1. BaMgPd$_{2}$Zn$_{2}$ in P$\bar{3}$m1, No. 164, +0.5% biaxial strain in the (11-20) plane: PET-OMat-S (machine-learned potential) E(ε) − E(0) 0.273 meV per atom, mean biaxial stress (tension positive) 0.381 GPa
2. 10H-SiC in P3m1, +1% biaxial strain in the (10-10) plane: GFN1-xTB (tight binding) E(ε) − E(0) 3.155 meV per atom, mean biaxial stress (tension positive) 4.418 GPa